crystal & space group & case & measured & theory & result \\
\hline
monoclinic Hf3MoN6Ti2 & Pm & -1.6% equibiaxial strain in (010) & - & r²SCAN & volume 10.5 Å³ per atom \\
trigonal SSeW & P-3m1 & uniaxial [11-20] strain of +1.5%, laterally clamped & - & optB88-vdW & lowest optical phonon at the zone centre (negative if imaginary) 23.00 cm⁻¹ \\
BaFe2PbO6 & P4/mmm & -2.4% biaxial strain in the (001) plane, other dimensions held & - & r²SCAN & density of states within about 0.2 eV of the Fermi level 0.188 states/eV per atom; spin polarisation near the Fermi level 6.96 %; largest spin moment on one atom 3.238 μB \\
rhombohedral S3SbTl3 & R3m & - & band gap 1.48 eV (direct) & GW (G0W0@PBEsol) & theoretical band gap 1.68 eV \\